Simulation summary

interstitial O near the interface of SiO$_2$ on Si(001) subjected to 1.5% biaxial tensile strain (8.3 Å into the Si from interface 1, bonded to 2 Si at charge 0) was studied in HISS (remark: one site in one model; shallow levels aren't counted), where its stable defect charge state q from VBM to CBM of Si equals 0.00 e.